1. MgCd2ZnSe4 in Pmm2: hybrid DFT (HSE06) calculated electronic band gap 2.13 eV